Calculated properties

Formula; System; Theory; Remark; log10 of the Mo(110)/Si3N4 uptake rate ratio at 250 °C
uncovered Mo(110) vs. NH2/NH-terminated amorphous Si3N4 (4.3 and 4.3 per nm² respectively); "initial uptake of MoOF4 after the inhibitor aniline (100 Pa; a full layer wherever it stays), precursor partial pressure 10 Pa"; transition-state theory on r2SCAN+rVV10 (no better than guessing on published processes); "this method missed its lab check on sticking probabilities; first steps on ideal surfaces, not a film's selectivity; one patch of a glass that a learned potential made; the slab has a lower form; this approach missed its lab check on selectivity"; 0.0